First-principles data

Ba2OHI(100) (C2/m), 6.1 Å thin film by HISS → calculated smallest direct gap 4.404 eV
CsKPdH4 (cesium potassium palladium hydride) (I-4m2), (100)-oriented surface, 6.1 Å thin film by AM05 → calculated smallest direct gap 3.179 eV
lithium niobate-type MgTiO3 by r²SCAN+D3(BJ) → calculated smallest direct gap 4.071 eV [experimental value: MgTiO3 (R-3): band gap = 3.7 eV (298 K)]
Cd3Hg2S4Se(100) (I-4m2), 4.2 Å thin film by HSE06 hybrid DFT → calculated smallest direct gap 2.288 eV
SrI2 (strontium iodide) (R-3m), free-standing 2D crystal, 1L by mBEEF → calculated smallest direct gap 5.419 eV
SbSeCl (C2/m), sheet, 4 layers by HISS → calculated smallest direct gap 1.983 eV, orientationally averaged effective hole mass (harmonic average) 0.550 m₀
CaBi2O4 (C2/m), (001) surface, 6.1 Å film by GW (G0W0@r²SCAN) → calculated smallest direct gap 4.580 eV
HfTe2 (hafnium telluride) (R-3m), free-standing 2D crystal, 1L by HSE12 (remark: doubtful) → calculated smallest direct gap 1.377 eV
PbSn2Se2Te(11-20) (P3m1), 8.6 Å thin film by MS-B86bl → calculated smallest direct gap 1.163 eV
Hg3Se2Te(010) (Cc), 13.3 Å thin film by HSE06 hybrid DFT → calculated smallest direct gap 0.869 eV
KAl2NbO6 (potassium aluminum niobium oxide) (C2/c), (001)-oriented surface, 11.3 Å thin film by GGA-PBEsol → calculated smallest direct gap 2.379 eV
Ge2SeTe (Pmc21), sheet, 2 layers by HSE06 hybrid DFT (remark: doubtful: the cells may differ in a second way, such as a distortion that only some of them made, so their differences needn't come from the stated change) → calculated smallest direct gap 0.935 eV